Relaxed structures from a DFT study of a C vacancy near the interface of SiO2 on 4H-SiC(11-20)

They can include metastable forms and reference structures, such as a clean host or a free molecule. Learned potentials proposed many of the starting structures, and made any amorphous part.

A periodic cell (C159H8O114Si212, charge +2), relaxed in HSE06:
493
Lattice="10.6618 10.0772 0 -10.6618 10.0772 0 0.455 0.5969 26.1351" pbc="T T T"
C -2.558 12.191 0.544
C 8.104 12.191 0.544
C -4.247 9.52 0.619
C 6.415 9.519 0.62
Si -7.863 10.229 0.629
Si 2.799 10.23 0.63
C -7.835 12.152 0.597
C 2.827 12.152 0.597
Si 4.572 5.188 0.733
C -6.112 7.075 0.668
C 4.55 7.076 0.669
Si -4.32 7.62 0.671
Si 6.342 7.62 0.672
Si -2.545 10.288 0.727
Si 8.117 10.287 0.727
Si 4.572 15.265 0.733
Si 1.025 2.634 0.776
C 0.934 4.53 0.798
C -4.326 4.595 0.836
Si -0.739 5.354 0.8
C -0.611 7.221 0.753
C -9.584 9.513 0.759
C 1.079 9.513 0.76
Si 1.025 12.712 0.775
Si -4.331 12.803 0.78
Si 6.331 12.803 0.78
C 0.935 14.608 0.794
C -4.327 14.672 0.838
Si -0.739 15.43 0.8
C -0.611 17.298 0.753
Si 1.175 7.67 0.9
Si 1.175 17.746 0.9
Si -1.642 2.727 2.143
Si -1.641 12.805 2.144
Si 0.125 0.169 2.227
C -3.39 7.108 2.232
C 7.271 7.107 2.233
Si -1.616 7.773 2.237
C -6.988 9.615 2.204
C 3.674 9.615 2.204
C -1.647 9.658 2.242
C 9.014 9.658 2.242
Si -5.214 10.224 2.163
Si 0.125 10.249 2.228
Si 5.448 10.225 2.164
Si -6.963 12.742 2.188
Si 3.698 12.743 2.19
Si -1.615 17.848 2.24
C 0.119 2.054 2.272
C 3.684 4.549 2.255
C -1.634 4.619 2.283
Si -3.412 5.224 2.318
Si 1.914 5.162 2.297
Si -6.943 7.711 2.253
Si 3.72 7.713 2.253
C -5.201 12.112 2.269
C 0.12 12.132 2.27
C 5.461 12.112 2.269
C 3.685 14.627 2.253
C -1.635 14.696 2.283
Si 1.912 15.238 2.296
Si -3.41 15.301 2.319
C 1.985 7.031 2.385
C 1.985 17.108 2.384
C -4.305 9.616 3.731
C 6.356 9.616 3.731
Si -7.861 10.242 3.748
Si 2.801 10.245 3.748
C -7.869 12.135 3.747
C 2.794 12.136 3.747
C -2.529 12.165 3.729
C 8.134 12.165 3.729
Si 1.013 2.676 3.795
C -4.312 4.571 3.823
C 1.015 4.559 3.835
Si -0.752 5.215 3.809
Si 4.581 5.2 3.782
C -6.048 7.098 3.781
C -0.745 7.115 3.791
C 4.613 7.099 3.783
Si -4.283 7.732 3.765
Si 1.035 7.722 3.823
Si 6.381 7.732 3.767
C -9.634 9.609 3.77
C 1.028 9.609 3.771
Si -2.536 10.274 3.761
Si 8.126 10.271 3.761
Si -4.31 12.758 3.785
Si 1.013 12.757 3.796
Si 6.35 12.758 3.785
C -4.314 14.648 3.825
C 1.017 14.638 3.828
Si -0.75 15.29 3.812
Si 4.578 15.276 3.785
C -0.745 17.191 3.792
Si 1.037 17.795 3.826
Si 0.131 0.164 5.304
C 0.127 2.058 5.333
Si -1.647 2.692 5.289
C -1.642 4.58 5.338
C 3.687 4.572 5.326
Si -3.42 5.21 5.334
Si 1.924 5.21 5.329
C -3.406 7.105 5.314
C 7.255 7.104 5.316
Si -6.96 7.722 5.306
Si -1.641 7.738 5.309
Si 3.703 7.729 5.305
C -6.972 9.612 5.296
C -1.648 9.626 5.305
C 3.689 9.613 5.296
C 9.014 9.625 5.305
Si -5.197 10.243 5.282
Si 0.132 10.248 5.305
Si 5.464 10.245 5.282
C -5.199 12.136 5.321
C 0.127 12.135 5.332
C 5.464 12.137 5.321
Si -6.974 12.756 5.286
Si -1.645 12.77 5.292
Si 3.684 12.76 5.291
C -1.644 14.657 5.34
C 3.69 14.65 5.324
Si -3.418 15.286 5.337
Si 1.915 15.279 5.34
Si -1.636 17.81 5.316
C 1.924 7.099 5.356
C 1.925 17.176 5.354
Si 1.026 2.675 6.85
Si -0.758 5.22 6.848
Si 4.587 5.213 6.841
C -6.073 7.101 6.845
C 4.587 7.101 6.845
Si -4.302 7.73 6.838
Si 6.366 7.729 6.841
C -4.309 9.617 6.834
C 6.352 9.617 6.833
Si -7.861 10.239 6.83
Si 2.8 10.248 6.832
Si 8.126 10.248 6.835
Si -2.535 10.252 6.837
C -7.867 12.138 6.835
C -2.537 12.144 6.842
C 2.795 12.139 6.835
C 8.127 12.144 6.84
C -4.302 4.575 6.87
C 1.014 4.567 6.891
C -0.746 7.107 6.853
Si 1.021 7.738 6.855
C -9.64 9.618 6.85
C 1.022 9.617 6.854
Si -4.312 12.762 6.852
Si 1.018 12.764 6.861
Si 6.346 12.762 6.852
C -4.312 14.652 6.875
C 1.024 14.652 6.876
Si -0.749 15.286 6.861
Si 4.579 15.284 6.854
C -0.744 17.184 6.856
Si 1.032 17.799 6.867
Si 1.967 5.254 8.312
C 0.122 2.077 8.402
Si -1.665 2.68 8.382
C -1.624 4.571 8.389
C 3.681 4.568 8.408
Si -3.43 5.216 8.395
C -3.406 7.104 8.381
C 1.92 7.104 8.405
C 7.254 7.106 8.38
Si -6.963 7.721 8.373
Si -1.641 7.739 8.37
Si 3.714 7.735 8.375
C -6.975 9.617 8.376
C -1.645 9.619 8.382
C 3.684 9.614 8.377
C 9.014 9.622 8.38
Si -5.197 10.245 8.373
Si 5.463 10.247 8.372
Si 0.129 10.255 8.386
C -5.206 12.142 8.396
C 0.126 12.143 8.407
C 5.458 12.14 8.393
Si -6.975 12.753 8.36
Si -1.648 12.769 8.383
Si 3.679 12.763 8.372
C -1.64 14.656 8.394
C 3.693 14.652 8.391
Si -3.41 15.288 8.395
Si 1.917 15.283 8.403
C 1.924 17.181 8.4
Si -1.632 17.803 8.384
Si 0.126 20.301 8.381
C -4.297 4.576 9.932
Si -0.843 5.25 9.913
Si 4.6 5.215 9.924
C -6.065 7.099 9.899
C -0.728 7.101 9.918
C 4.597 7.1 9.898
Si -4.295 7.732 9.912
Si 1.035 7.745 9.929
Si 6.377 7.731 9.912
C -9.648 9.625 9.929
C -4.314 9.62 9.915
C 1.014 9.62 9.93
C 6.346 9.619 9.915
Si -7.863 10.219 9.914
Si 2.794 10.248 9.914
Si 8.12 10.244 9.914
Si -2.539 10.251 9.915
C -7.871 12.149 9.903
C -2.543 12.144 9.922
C 2.787 12.136 9.902
C 8.118 12.143 9.921
Si -4.315 12.765 9.935
Si 1.013 12.769 9.949
Si 6.336 12.763 9.934
C -4.302 14.655 9.934
C 1.031 14.656 9.943
Si -0.743 15.286 9.921
Si 4.582 15.282 9.924
C -0.736 17.184 9.919
Si 1.036 17.796 9.93
Si 1.008 2.504 9.952
C -1.605 4.573 11.448
C 3.692 4.558 11.444
C -3.375 7.106 11.438
C 7.283 7.107 11.44
Si -6.953 7.71 11.427
Si 3.724 7.724 11.424
C -1.652 9.623 11.447
C 9.006 9.626 11.45
Si -6.987 12.749 11.446
Si 3.666 12.76 11.432
C 0.108 2.093 11.514
Si -1.675 2.682 11.458
Si -3.416 5.216 11.459
C 1.93 7.105 11.451
Si -1.613 7.745 11.469
C -6.982 9.607 11.452
C 3.677 9.605 11.451
Si -5.215 10.252 11.451
Si 0.121 10.265 11.472
Si 5.444 10.254 11.451
C -5.219 12.146 11.476
C 5.444 12.145 11.477
C 0.111 12.159 11.508
Si -1.659 12.771 11.46
C 3.699 14.642 11.458
C -1.627 14.658 11.452
Si -3.4 15.288 11.462
Si 1.931 15.287 11.476
C 1.934 17.184 11.459
Si -1.607 17.809 11.457
Si 0.118 20.309 11.476
Si 1.992 5.259 11.572
C -6.006 7.038 12.894
C 4.652 7.038 12.893
C -7.927 12.113 12.911
C 2.735 12.115 12.908
C -4.275 4.572 13.009
C 1.073 4.615 13.027
Si -0.715 5.243 12.973
Si 4.607 5.168 13.018
C -0.704 7.117 12.998
Si -4.276 7.744 12.954
Si 6.391 7.744 12.952
Si 1.068 7.756 13.023
C -4.356 9.633 12.98
C 1.001 9.623 13.001
C 6.304 9.633 12.981
Si -7.893 10.229 12.99
Si -2.578 10.231 12.984
Si 2.767 10.239 12.988
Si 8.082 10.227 12.986
C -2.577 12.127 12.988
C 8.087 12.128 12.987
Si -4.329 12.764 13.036
Si 6.328 12.765 13.033
C -4.285 14.648 13.01
C 1.083 14.702 13.044
Si 4.599 15.238 13.002
Si -0.709 15.311 12.966
C -0.704 17.194 12.997
Si 1.077 17.819 13.012
C 1 19.703 13.005
Si 1.024 2.715 13.074
Si 1.017 12.805 13.061
Si -1.685 2.735 14.439
Si -6.799 7.685 14.395
Si 3.865 7.695 14.395
Si -7.088 12.67 14.439
Si 3.571 12.677 14.431
Si -1.683 12.813 14.438
C -1.624 4.615 14.464
Si -3.377 5.308 14.491
C -3.398 7.166 14.496
C 2.082 7.213 14.525
C 7.262 7.165 14.496
Si -1.643 7.709 14.529
C -6.947 9.528 14.483
C 3.714 9.533 14.481
C -1.673 9.562 14.46
C 8.987 9.561 14.461
Si 0.035 10.226 14.507
Si 10.695 10.218 14.511
C -1.626 14.693 14.467
Si -3.373 15.383 14.493
C 2.08 17.289 14.527
Si -1.639 17.78 14.523
C 0.06 2.042 14.59
C 3.726 4.5 14.582
Si 2.014 5.344 14.61
Si -5.215 10.223 14.574
Si 5.446 10.228 14.574
C -5.304 12.121 14.559
C 0.062 12.122 14.587
C 5.36 12.124 14.559
C 3.73 14.579 14.582
Si 1.996 15.408 14.594
H -2.165 9.94 15.363
H 8.493 9.934 15.366
H -7.794 12.163 15.629
H 2.878 12.163 15.627
O -5.898 7.272 15.724
O 4.763 7.271 15.721
O -4.228 5.007 15.845
O 0.957 5.049 15.794
O -0.953 6.924 15.836
O -7.602 9.484 15.786
O -4.458 9.471 15.82
O 0.564 9.466 15.848
O 3.062 9.482 15.788
O 6.202 9.471 15.819
O -4.232 15.085 15.846
O 0.961 15.139 15.813
O -0.958 17.003 15.838
Si -0.648 5.318 15.904
O -5.195 12.768 15.855
O 5.476 12.77 15.853
Si -0.643 15.395 15.907
O 0.565 19.544 15.851
O 0.334 2.44 15.971
Si -4.366 7.827 15.976
Si 6.297 7.828 15.974
Si 1.788 8.417 15.967
O -2.205 12.422 15.954
O 8.458 12.424 15.955
O 0.334 12.518 15.971
Si -5.668 14.356 15.996
Si 4.991 14.357 15.99
Si 1.788 18.488 15.964
Si -0.974 2.811 16.939
Si -0.975 12.89 16.937
O -1.056 4.431 17.2
O -1.061 14.508 17.203
O 1.663 7.614 17.344
O 1.662 17.697 17.348
O 4.354 4.6 17.422
O -3.718 7.497 17.422
O 6.937 7.498 17.424
O 4.362 14.676 17.422
O -0.968 2.082 18.336
O -0.971 12.157 18.334
Si -3.506 8.12 18.922
Si 7.151 8.123 18.923
Si 1.716 7.798 18.953
O -2.067 8.872 18.979
O 8.59 8.873 18.98
Si -6.124 14.358 18.993
Si 4.541 14.357 18.991
Si 1.714 17.879 18.954
O -4.821 9.039 19.141
O 5.838 9.044 19.143
O -7.377 8.06 19.227
O 3.287 8.053 19.223
O 0.606 8.913 19.338
O -6.692 12.901 19.29
O 3.985 12.895 19.289
O 0.604 18.994 19.339
O -4.561 14.396 19.363
O 6.102 14.404 19.37
O -6.93 10.448 19.625
O 3.717 10.443 19.625
O 1.387 6.475 19.83
O 1.386 16.558 19.834
Si -1.344 2.125 19.908
O 3.73 5.338 19.874
Si -6.263 9.028 19.864
Si 4.394 9.028 19.864
Si -1.343 12.202 19.905
O 3.725 15.41 19.872
Si -0.84 9.214 20.003
Si -0.844 19.291 20.003
O -3.469 7.075 20.141
O 7.185 7.077 20.142
O -2.892 12.55 20.13
O 7.77 12.553 20.128
O 1.71 1.981 20.273
Si -7.361 11.826 20.26
Si 3.302 11.827 20.258
O 1.713 12.07 20.269
O -0.984 10.747 20.447
O 9.673 10.746 20.449
Si -3.788 13.777 20.646
Si 6.874 13.78 20.649
O -0.488 3.208 20.734
O -0.489 13.287 20.732
Si 2.457 5.711 20.789
Si 2.456 15.79 20.789
Si 0.993 2.983 21.317
O -2.928 4.872 21.334
Si 0.992 13.065 21.316
O -2.932 14.95 21.329
O 1.751 4.403 21.395
O -0.935 8.426 21.399
O -6.073 8.654 21.421
O 4.583 8.652 21.42
O 1.745 14.487 21.4
O -0.939 18.502 21.399
Si -3.489 6.357 21.59
Si -3.493 16.434 21.589
O -6.934 11.869 21.813
O 3.73 11.867 21.811
O -4.841 13.311 21.754
O 5.825 13.31 21.759
O 3.013 6.614 22.015
O 3.019 16.693 22.013
O -5.004 6.372 22.167
O 5.653 6.37 22.166
Si -6.257 7.371 22.387
Si 4.4 7.371 22.387
O -2.551 7.014 22.729
Si -5.653 12.29 22.679
Si 5.009 12.288 22.68
O -2.556 17.09 22.729
O 1.013 2.319 22.802
Si -1.672 8.361 22.826
O 1.012 12.397 22.799
Si -1.675 18.437 22.827
O -4.756 11.01 23.016
O 5.905 11.007 23.016
O -2.667 9.583 23.158
O 7.994 9.582 23.159
O -6.266 7.885 23.916
O 4.392 7.884 23.916
Si -3.465 10.742 23.945
Si 7.196 10.741 23.946
O -0.531 8.28 23.98
O -2.576 12.099 23.966
O 8.085 12.099 23.966
O -6.123 12.991 24.046
O 4.54 12.987 24.047
O -0.533 18.355 23.98
O -0.619 3.773 24.081
O -0.618 13.851 24.082
Si 0.86 3.137 24.182
Si 0.861 13.214 24.18
O 2.223 4.024 24.373
O 2.225 14.099 24.371
O -3.067 4.554 24.467
O -3.068 14.631 24.468
Si -2.013 3.301 24.772
Si -2.012 13.379 24.773
Si 3.643 3.666 25.134
Si 3.643 13.742 25.134
Si -6.704 8.344 25.386
Si 3.958 8.344 25.387
Si -0.358 8.976 25.417
O -4.177 10.471 25.406
O 6.483 10.472 25.407
Si -0.359 19.052 25.417
Si -2.891 5.787 25.529
O -3.212 7.406 25.487
O 7.448 7.406 25.488
O -6.79 9.98 25.5
O 3.871 9.98 25.5
Si -2.892 15.864 25.529
O 4.318 5.089 25.558
O 0.97 9.947 25.555
O -1.509 10.107 25.551
O 9.152 10.107 25.55
O 0.767 12.525 25.649
O 4.321 15.165 25.556
O 0.968 20.025 25.554
O 0.766 2.449 25.651
O -1.284 5.643 25.708
O 2.474 7.737 25.725
O -1.285 15.721 25.708
O 2.473 17.816 25.723
H -4.65 12.961 25.753
H 6.014 12.961 25.752
H 1.917 5.527 26.065
H 1.913 15.603 26.057

A periodic cell (C159H8O114Si212, charge +1, net moment 1 μB), relaxed in HSE06:
493
Lattice="10.6618 10.0772 0 -10.6618 10.0772 0 0.455 0.5969 26.1351" pbc="T T T"
C -2.562 12.195 0.542
C 8.101 12.194 0.542
C -4.25 9.524 0.619
C 6.413 9.523 0.619
Si -7.866 10.232 0.633
Si 2.797 10.233 0.63
C -7.838 12.155 0.598
C 2.822 12.156 0.597
Si 4.569 5.191 0.736
C -6.117 7.079 0.667
C 4.547 7.079 0.667
C -0.614 7.225 0.749
Si -4.324 7.624 0.671
Si 6.34 7.624 0.674
Si -2.549 10.292 0.727
Si 8.114 10.29 0.729
Si 4.567 15.268 0.732
Si 1.022 2.638 0.778
C 0.932 4.534 0.79
C -4.33 4.599 0.832
Si -0.743 5.357 0.795
C -9.587 9.517 0.762
C 1.076 9.518 0.758
Si 1.021 12.717 0.777
Si -4.334 12.807 0.784
Si 6.328 12.806 0.78
C 0.931 14.612 0.794
C -4.329 14.676 0.839
Si -0.743 15.433 0.803
C -0.615 17.301 0.754
Si 1.172 7.675 0.897
Si 1.171 17.75 0.903
Si -1.644 2.731 2.145
Si -1.645 12.81 2.147
Si 0.123 0.174 2.233
C -3.394 7.112 2.228
C 7.268 7.111 2.233
Si -1.619 7.777 2.236
C -6.991 9.619 2.205
C 3.672 9.619 2.203
C -1.65 9.663 2.239
C 9.012 9.661 2.242
Si -5.217 10.228 2.166
Si 5.447 10.228 2.166
Si 0.123 10.253 2.228
Si -6.967 12.746 2.193
Si 3.695 12.747 2.191
Si -1.618 17.852 2.243
C 0.117 2.058 2.274
C -1.638 4.623 2.274
C 3.681 4.554 2.255
Si -3.416 5.228 2.315
Si 1.909 5.165 2.293
Si -6.946 7.715 2.255
Si 3.717 7.716 2.254
C -5.204 12.116 2.27
C 0.116 12.137 2.27
C 5.459 12.116 2.267
C 3.68 14.631 2.25
C -1.639 14.7 2.284
Si 1.907 15.242 2.298
Si -3.415 15.305 2.323
C 1.982 7.035 2.38
C 1.981 17.112 2.385
C -4.308 9.621 3.73
C 6.356 9.619 3.731
C 2.792 12.14 3.747
C -2.532 12.17 3.729
C 8.132 12.168 3.729
Si 1.01 2.682 3.802
C -4.318 4.575 3.817
C 1.011 4.564 3.823
Si -0.756 5.219 3.802
Si 4.575 5.203 3.789
C -6.052 7.103 3.78
C -0.748 7.119 3.784
C 4.61 7.102 3.781
Si -4.286 7.736 3.765
Si 1.033 7.726 3.821
Si 6.378 7.735 3.77
C -9.637 9.614 3.775
C 1.026 9.615 3.768
Si -7.864 10.247 3.754
Si 2.799 10.249 3.75
Si -2.539 10.278 3.762
Si 8.125 10.275 3.765
C -7.872 12.139 3.75
Si -4.315 12.762 3.789
Si 1.01 12.762 3.799
Si 6.349 12.762 3.786
C 1.012 14.643 3.829
C -4.318 14.652 3.827
Si -0.756 15.294 3.817
Si 4.574 15.28 3.784
C -0.748 17.195 3.793
Si 1.033 17.8 3.831
Si 0.132 0.172 5.315
C 0.127 2.064 5.343
Si -1.647 2.697 5.293
C -1.652 4.584 5.321
C 3.679 4.577 5.328
Si -3.426 5.213 5.33
Si 1.913 5.213 5.328
C -3.41 7.109 5.309
C 1.921 7.105 5.347
C 7.253 7.107 5.316
Si -6.963 7.727 5.309
Si -1.643 7.742 5.307
Si 3.699 7.73 5.307
C -6.975 9.617 5.298
C -1.651 9.632 5.301
C 3.689 9.617 5.295
C 9.014 9.629 5.306
Si -5.2 10.248 5.285
Si 5.465 10.247 5.285
Si 0.13 10.254 5.305
C -5.203 12.141 5.323
C 0.124 12.142 5.33
C 5.465 12.139 5.321
Si -6.98 12.762 5.296
Si -1.649 12.776 5.295
Si 3.685 12.764 5.293
C -1.652 14.662 5.342
C 3.685 14.654 5.32
Si -3.429 15.29 5.346
Si 1.911 15.285 5.343
Si -1.638 17.814 5.321
C 1.922 17.182 5.356
Si -0.766 5.22 6.832
C -6.074 7.102 6.842
C -0.749 7.113 6.844
C 4.583 7.103 6.844
Si -4.304 7.733 6.837
Si 1.021 7.747 6.85
Si 6.363 7.73 6.845
C -4.311 9.621 6.832
C 1.02 9.626 6.846
C 6.355 9.618 6.834
Si -7.862 10.246 6.839
Si -2.537 10.258 6.836
Si 2.8 10.25 6.834
Si 8.132 10.253 6.842
C -7.868 12.143 6.842
C 2.796 12.142 6.835
C 8.136 12.148 6.845
C -2.541 12.15 6.84
Si 1.023 2.692 6.872
C -4.309 4.577 6.862
C 1.003 4.578 6.858
Si 4.554 5.213 6.863
C -9.641 9.63 6.863
Si -4.318 12.767 6.859
Si 1.018 12.766 6.863
Si 6.353 12.765 6.855
C -4.33 14.657 6.883
C 1.023 14.655 6.876
Si -0.751 15.29 6.865
Si 4.578 15.284 6.851
C -0.744 17.188 6.857
Si 1.03 17.81 6.875
Si -1.645 2.695 8.391
C -1.643 4.581 8.362
C 3.623 4.577 8.426
Si -3.425 5.216 8.384
Si 1.852 5.272 8.355
C -3.409 7.107 8.372
C 1.917 7.133 8.386
C 7.257 7.107 8.38
Si -6.961 7.721 8.374
Si -1.643 7.747 8.365
Si 3.706 7.734 8.372
C -6.974 9.611 8.378
C -1.647 9.627 8.374
C 3.689 9.617 8.375
C 9.025 9.631 8.384
Si -5.201 10.248 8.376
Si 5.466 10.247 8.374
Si 0.131 10.254 8.386
C -5.209 12.146 8.399
C 0.128 12.144 8.406
C 5.464 12.141 8.393
Si -6.987 12.76 8.38
Si -1.648 12.769 8.384
Si 3.685 12.762 8.373
C -1.642 14.657 8.394
C 3.695 14.651 8.39
Si -3.416 15.288 8.399
Si 1.919 15.283 8.404
C 1.925 17.18 8.402
Si -1.628 17.81 8.389
Si 0.141 20.336 8.409
C 0.153 2.118 8.454
Si -0.747 5.268 9.832
C -4.288 4.573 9.925
Si 4.584 5.202 9.928
C -6.061 7.094 9.897
C -0.738 7.13 9.902
C 4.597 7.091 9.892
Si -4.29 7.728 9.908
Si 1.034 7.738 9.921
Si 6.374 7.725 9.912
C -9.64 9.618 9.94
C -4.311 9.616 9.913
C 1.019 9.621 9.928
C 6.351 9.614 9.914
Si -7.857 10.219 9.923
Si -2.536 10.249 9.913
Si 2.796 10.242 9.913
Si 8.127 10.245 9.918
C -7.844 12.119 9.92
C -2.54 12.142 9.922
C 2.792 12.132 9.9
C 8.128 12.142 9.923
Si -4.314 12.761 9.939
Si 1.018 12.765 9.949
Si 6.348 12.76 9.934
C -4.306 14.65 9.933
C 1.034 14.652 9.942
Si -0.741 15.283 9.921
Si 4.592 15.278 9.922
C -0.732 17.18 9.919
Si 1.04 17.798 9.934
Si 1.065 2.628 10.045
C -1.551 4.576 11.403
Si -3.375 5.208 11.437
C 1.922 7.036 11.427
C -3.367 7.1 11.431
C 7.286 7.099 11.438
Si -6.947 7.702 11.428
Si 3.71 7.689 11.418
C -1.648 9.622 11.446
C 3.676 9.582 11.448
Si 5.445 10.24 11.45
Si 3.674 12.751 11.43
C 0.115 2.06 11.55
Si -1.647 2.683 11.454
C 3.724 4.536 11.465
Si 1.972 5.128 11.532
Si -1.607 7.74 11.455
C -6.973 9.594 11.459
C 9.012 9.615 11.451
Si -5.207 10.241 11.455
Si 0.127 10.257 11.469
C -5.199 12.131 11.487
C 5.45 12.134 11.475
C 0.117 12.153 11.509
Si -6.966 12.733 11.453
Si -1.653 12.764 11.46
C 3.707 14.633 11.455
C -1.623 14.652 11.451
Si -3.4 15.28 11.463
Si 1.939 15.281 11.474
C 1.94 17.175 11.459
Si -1.604 17.803 11.457
Si 0.127 20.308 11.486
C -5.997 7.027 12.893
C 4.656 7.024 12.89
Si -4.266 7.731 12.949
Si 6.393 7.733 12.95
C -7.916 12.099 12.921
C 2.742 12.101 12.904
C -4.253 4.563 12.993
Si -0.694 5.226 12.954
Si 4.616 5.151 13.02
C -0.699 7.103 12.987
Si 1.079 7.72 13
C -4.346 9.62 12.983
C 1.009 9.6 12.992
C 6.311 9.623 12.98
Si -7.885 10.217 12.995
Si -2.57 10.222 12.981
Si 2.772 10.222 12.982
Si 8.091 10.22 12.982
C -2.566 12.118 12.992
C 8.097 12.122 12.983
Si -4.317 12.755 13.041
Si 6.341 12.756 13.028
C -4.271 14.639 13.018
C 1.092 14.691 13.043
Si 4.617 15.227 12.992
Si -0.702 15.301 12.964
C -0.698 17.184 12.997
Si 1.085 17.808 13.014
C 1.009 19.686 13.014
Si 1.028 2.697 13.097
C 1.087 4.594 13.067
Si 1.026 12.794 13.058
Si -1.675 2.723 14.435
Si -6.788 7.672 14.393
Si 3.869 7.679 14.389
Si -7.077 12.659 14.444
Si 3.581 12.664 14.424
Si -1.671 12.801 14.437
C -1.609 4.603 14.453
Si -3.361 5.293 14.48
C -3.388 7.152 14.492
C 2.087 7.197 14.52
C 7.269 7.154 14.496
Si -1.631 7.694 14.515
C -6.936 9.514 14.487
C -1.663 9.548 14.454
C 3.721 9.518 14.478
C 8.992 9.55 14.462
Si 0.045 10.207 14.498
C -1.613 14.681 14.47
Si -3.362 15.372 14.495
C 2.091 17.275 14.528
Si -1.633 17.77 14.521
Si 0.04 20.28 14.516
C 0.067 2.023 14.611
C 3.739 4.487 14.591
Si 2.016 5.322 14.613
Si -5.205 10.211 14.576
Si 5.452 10.217 14.569
C -5.291 12.11 14.567
C 0.073 12.106 14.585
C 5.369 12.114 14.556
C 3.744 14.566 14.574
Si 2.008 15.395 14.589
H -2.153 9.923 15.36
H 8.497 9.924 15.365
H -7.776 12.153 15.64
H 2.888 12.154 15.623
O -5.887 7.257 15.725
O 4.768 7.26 15.72
O -4.215 4.99 15.834
O 0.972 5.046 15.821
O -0.944 6.914 15.829
O -7.596 9.469 15.79
O -4.447 9.457 15.822
O 0.57 9.456 15.845
O 3.067 9.468 15.785
O 6.206 9.462 15.819
O 0.976 15.127 15.812
O -0.951 16.991 15.838
Si -0.635 5.308 15.897
O -5.177 12.758 15.863
O 5.479 12.756 15.854
O -4.218 15.076 15.853
Si -0.629 15.384 15.904
O 0.568 19.523 15.858
O 0.33 2.422 15.994
Si -4.354 7.813 15.97
Si 6.302 7.819 15.969
Si 1.792 8.402 15.955
O -2.192 12.412 15.957
O 8.453 12.42 15.95
O 0.347 12.5 15.972
Si -5.656 14.347 15.994
Si 5.003 14.345 15.981
Si 1.796 18.473 15.961
Si -0.987 2.808 16.939
Si -0.96 12.879 16.933
O -1.064 4.428 17.195
O -1.042 14.498 17.203
O 1.666 7.612 17.343
O 4.369 4.594 17.423
O -3.714 7.485 17.424
O 6.941 7.492 17.424
O 4.378 14.67 17.417
O 1.672 17.685 17.35
O -1 2.084 18.342
O -0.962 12.152 18.336
Si 1.715 7.8 18.947
Si -3.504 8.114 18.919
Si 7.155 8.117 18.92
O -2.069 8.873 18.982
O 8.591 8.873 18.983
Si -6.117 14.363 18.994
Si 4.549 14.36 18.987
Si 1.716 17.875 18.953
O -4.819 9.031 19.143
O 5.842 9.037 19.147
O -7.38 8.066 19.238
O 3.283 8.063 19.228
O 0.605 8.914 19.336
O -6.689 12.911 19.303
O 3.974 12.909 19.3
O 0.603 18.988 19.34
O -4.556 14.401 19.372
O 6.109 14.393 19.373
O -6.914 10.456 19.631
O 3.738 10.452 19.62
O 1.388 6.479 19.831
O 1.391 16.554 19.835
Si -1.35 2.123 19.916
O 3.736 5.348 19.87
Si -6.26 9.03 19.867
Si 4.398 9.03 19.863
Si -1.337 12.204 19.904
O 3.741 15.425 19.863
Si -0.841 9.216 20.002
Si -0.842 19.29 20.004
O -3.466 7.072 20.142
O 7.193 7.073 20.141
O -2.884 12.555 20.132
O 7.765 12.541 20.164
O 1.712 1.976 20.276
Si -7.357 11.829 20.265
Si 3.305 11.827 20.26
O 1.713 12.053 20.274
O -0.984 10.748 20.451
O 9.681 10.745 20.453
O -0.486 3.209 20.732
O -0.48 13.289 20.73
Si -3.784 13.779 20.652
Si 6.871 13.778 20.662
Si 2.461 5.714 20.784
Si 2.468 15.788 20.782
Si 0.995 2.983 21.314
O -2.93 4.872 21.341
Si 0.999 13.062 21.314
O -2.929 14.951 21.339
O 1.757 4.402 21.387
O -0.935 8.428 21.398
O -6.071 8.657 21.425
O 4.582 8.657 21.421
O 1.768 14.476 21.387
O -0.937 18.501 21.401
Si -3.487 6.359 21.593
Si -3.491 16.436 21.591
O -6.936 11.873 21.82
O 3.73 11.862 21.813
O -4.836 13.309 21.758
O 5.81 13.324 21.768
O 3.015 6.615 22.014
O 3.022 16.69 22.011
O -5.002 6.377 22.17
O 5.655 6.376 22.166
Si -6.257 7.374 22.39
Si 4.4 7.374 22.388
O -2.55 7.017 22.73
Si -5.652 12.292 22.683
Si 5.005 12.29 22.684
O -2.555 17.095 22.73
O 1.011 2.323 22.8
Si -1.672 8.366 22.825
O 1.013 12.402 22.8
Si -1.674 18.44 22.828
O -4.757 11.01 23.015
O 5.91 11.014 23.014
O -2.668 9.588 23.153
O 7.995 9.587 23.154
O -6.273 7.889 23.917
O 4.391 7.889 23.916
Si -3.464 10.745 23.945
Si 7.199 10.745 23.947
O -0.531 8.288 23.977
O -2.579 12.105 23.962
O 8.088 12.103 23.963
O -6.119 12.995 24.049
O -0.533 18.361 23.981
O -0.619 3.777 24.079
O 4.53 12.983 24.051
O -0.622 13.854 24.077
Si 0.86 3.14 24.182
Si 0.857 13.22 24.18
O 2.226 4.023 24.367
O 2.221 14.106 24.368
O -3.068 4.557 24.464
O -3.07 14.636 24.467
Si -2.013 3.305 24.774
Si -2.015 13.383 24.774
Si 3.642 3.668 25.138
Si 3.637 13.746 25.137
Si -6.709 8.348 25.389
Si 3.956 8.348 25.387
Si -0.361 8.982 25.417
O -4.18 10.475 25.404
O 6.484 10.474 25.404
Si -0.362 19.056 25.42
Si -2.896 5.792 25.526
O -3.219 7.41 25.484
O 7.447 7.41 25.488
O -6.795 9.985 25.499
O 3.869 9.984 25.498
O -1.515 10.112 25.547
O 9.147 10.11 25.548
Si -2.894 15.868 25.532
O 4.317 5.092 25.557
O 0.964 9.955 25.552
O 0.763 12.532 25.648
O 4.317 15.169 25.552
O 0.962 20.031 25.556
O 0.765 2.453 25.65
O -1.288 5.65 25.7
O 2.47 7.744 25.719
O -1.287 15.723 25.708
O 2.468 17.821 25.723
H -4.653 12.966 25.755
H 6.012 12.965 25.751
H 1.913 5.528 26.054
H 1.909 15.609 26.058
